Simulation summary

With band alignment in G0W0 (on r2SCAN's bands), we obtain for Sr₃AlO₄F(010) surface [Pnma] (remark: about 0.4 eV more on a face of like energy) an ionisation energy of the most stable surface (G₀W₀) of 5.10 eV and a G0W0 electron affinity of the most stable surface of -1.97 eV.
Calculations on PbSn₉O₂₀(100) surface [Cmmm] with band alignment in G0W0 (on r2SCAN's bands) yield an ionisation energy of the most stable surface (G₀W₀) of 9.41 eV and an EA (G0W0) of 6.56 eV.
Calculations on InBH₄(210) surface [F-43m] with band alignment in G0W0 (on r2SCAN's bands) yield an ionisation energy of the most stable surface (G₀W₀) of 6.94 eV and a G0W0 electron affinity of the most stable surface of 2.02 eV.
With band alignment in G0W0 (on r2SCAN's bands), we obtain for the (0001) surface of Na2Hf(BO3)2 [R-3] an ionisation energy of the most stable surface (G₀W₀) of 6.62 eV and a G0W0 electron affinity of the most stable surface of -1.39 eV.